Simulation summary

## tetragonal BiIn<sub>3</sub>Te<sub>2</sub> (space group I4/mmm)
hybrid DFT (HSE06) results
theoretical band gap: 0.00 eV

## rhombohedral Ta<sub>3</sub>W<sub>5</sub> (space group R32)
DFT-PBEsol results
remark: doubtful: two programs disagree under PBEsol
RI at 589 nm: 3.717
extinction coefficient k at 589 nm: 4.294